crystal, space group, system, functional, result
SnWS3Se, "C2/m, No. 12", -, r2SCAN+D3(BJ), lattice parameter a 24.85 Å; unit-cell edge length b 3.395 Å; c 6.346 Å; ρ 6.105 g cm⁻³; average nearest-neighbour interatomic distance 2.456 Å; lattice parameter β (conventional cell) 103.9 deg
AgCrTiS4, P2/m, "Mg substituting for Ag (site 1 of 2), 1 in 4", DFT (PBEsol), lattice parameter a 5.855 Å; unit-cell edge length b 3.412 Å; c 12.28 Å; average bond length at the dopant site (6 nearest neighbors) 2.582 Å; ΔV_atom/V_atom -0.981 %
Ti3Sn, Pm-3m, "Zr substituting for Sn, 1 in 8", r2SCAN meta-GGA, lattice parameter a 4.160 Å; average bond length at the dopant site (12 nearest neighbors) 2.927 Å; ΔV_atom/V_atom 0.375 %
YbCuPbSe3, "Cmcm, No. 63", "silver on the copper site (AgCu), 1 in 6", r2SCAN meta-GGA, lattice parameter a 4.022 Å; unit-cell edge length b 13.69 Å; c 10.63 Å; average bond length at the dopant site (4 nearest neighbors) 2.634 Å; ΔV_atom/V_atom 0.793 %